When a neutral Se atom on Ge's site in clean Ge(001)-2x1 with its in-plane lattice constant changed by −3.0% (surface cell area 1.20 nm²) is calculated with HSE06-D3(BJ)//r²SCAN+rVV10 (remark: r2SCAN+rVV10 missed its lab check; its electronic state is in doubt; may include the trapping of the dopant's carrier), the E_seg, 9th → 1st (outermost) layer (negative if favorable) is -3.46 eV, the E_seg, 9th → 2nd layer (negative if favorable) is -1.95 eV, the E_seg(9→3), inter-row site, negative = favourable is -0.79 eV, the segregation energy from layer 9 to layer 3 (beneath a dimer row), negative if favorable is -1.52 eV, the ΔE(9→4) between dimer rows, negative when favorable is -0.67 eV and the E(layer 6) − E(layer 9) is -0.19 eV. We ran r²SCAN+rVV10 on a neutral Bi atom on Si's site in clean Si(001)-2x1 with its in-plane lattice constant changed by −1.5% (surface cell area 2.29 nm²) (remark: this method missed its lab check; may include the trapping of the dopant's carrier; the reference's carrier lies at the surface, so it depends on that one's depth) and found that its E_seg, 9th → 1st (outermost) layer (negative if favorable) is -2.40 eV, its E_seg, 9th → 2nd layer (negative if favorable) is -0.72 eV, its E_seg(9→3), inter-row site, negative = favourable is -0.46 eV, its segregation energy from layer 9 to layer 3 (beneath a dimer row), negative if favorable is -0.24 eV, its ΔE(9→4) between dimer rows, negative when favorable is -0.42 eV and its E_seg, 9th → 4th layer, under a dimer row (negative if favorable) is -0.26 eV. We ran HSE06-D3(BJ)//r²SCAN+rVV10 on a neutral Bi atom on Ge's site in clean Ge(001)-(2×1) surface (surface cell area 1.28 nm²) (remark: r2SCAN+rVV10 missed its lab check; includes a rearrangement of the surface) and found that its E_seg, 9th → 1st (outermost) layer (negative if favorable) is -1.42 eV. We ran rev-vdW-DF2//r²SCAN+rVV10 on a neutral Al atom on Si's site in H-passivated Si(001)-2×1 (2.36 nm² surface cell) (remark: r2SCAN+rVV10 missed its lab check; a state is metallic, and so sensitive to the k-mesh) and found that its segregation energy from the ninth atomic layer to the top atomic layer (negative if favourable) is -0.09 eV, its energy to move the atom from the ninth to the second atomic layer, negative if favourable is 0.00 eV, its E_seg (9th → 3rd atomic layer, between the dimer rows), negative when favorable is -0.23 eV, its E_seg from layer 9 to layer 3 under a dimer row, negative if favourable is 0.21 eV, its layer-9-to-layer-4 segregation energy at a between-row site, negative for favourable segregation is -0.11 eV and its energy to move the atom from the ninth to the fourth atomic layer below a dimer row, negative if favourable is 0.18 eV.